At the r²SCAN+rVV10 level, vanadium phosphide (10$\bar{1}$0) on top of AgYTe$_2$(001) shows a shortest distance across of 2.58 Å and an interface dipole of 0.36 eV.
At the r²SCAN with HSE06 band edges level, RhSn$_2$ on a gallium nitride (0001) substrate (remark: this method failed its lab check) shows an electron barrier of 0.65 eV and a hole barrier of 2.51 eV.
At the r²SCAN+rVV10 level, tungsten carbide-type tantalum nitride (10$\bar{1}$0) covered by CuZn(110) shows a work of separation of 1.78 J/m², a work of adhesion (at most twice the metal's surface energy) of 1.78 J/m², a contact angle of 84 degrees and a spacing of 2.00 Å.
According to r²SCAN+rVV10 with HSE06 band edges, Pa-3 RuTe2(100) on P4/nmm BaHBr(001) has a valence offset (film less substrate) of 1.46 eV and a conduction offset (film less substrate) of -1.91 eV.